- InGaZnO4 in a low-density amorphous state at 4.75 g/cm³, Ga atom (bonded to 4 O at 1.83 to 1.87 Å), defect-free, quenched sample 8: HSE06 on r2SCAN geometries (remark: such values missed their lab check; a learned potential made the glass) ⁷¹Ga quadrupole coupling C_Q (eQV_zz/h) 24.6 MHz